DFT results

We ran HSE06 on an O vacancy near the interface of amorphous La2O3 on amorphous SiO2 (0.1 Å into the amorphous SiO2 from interface 2, at a site bonded to 2 La + 1 Si) (remark: one site in one model; a metastable level; a nearby site is lower; a lower state of another sort isn't counted; includes a wider rearrangement of the stack; not converged with the cell's size; this method missed its lab check; includes rebonding) and found that its charge transition level above the a-La₂O₃ VBM for +1 → +2, at the fixed geometry of the initial charge state is -0.09 eV, its Franck-Condon shift in the final state of the +1 → +2 charge transition is 3.77 eV and its total mass-weighted displacement, +2/+1 is 32.1 amu^½ Å.